## trigonal GaSrGeH (P3m1, trigonal), +1% biaxial strain in the (0001) plane
PET-MAD-S 1.6 (machine-learned potential) results
energy relative to the unstrained cell: 1.489 meV/atom
mean in-plane stress, positive in tension: 1.224 GPa

## trigonal InGaBP₃ (P3m1, trigonal)
HSE06@PBE results
calculated smallest direct gap: 0.899 eV